Computed values

1. interstitial N at the coincidence interface of tetragonal MoSi2(110) with O-terminated α-quartz SiO2(0001), one solute atom per 1.59 nm², matched at 9:7 surface cells, rotated by 19°, SiO2 strained by 4.4% and 4%: DFT (r2SCAN) (remark: not checked against measurements; an idealized interface, with no sites tried inside the SiO2; the partner has distorted; the conductor would break within itself first; the fracture surfaces are metastable; the bare oxygen-rich face may have a lower form) free-surface segregation energy from an interstitial site in bulk MoSi2 (negative if bound), solute on the MoSi2 fracture surface -4.60 eV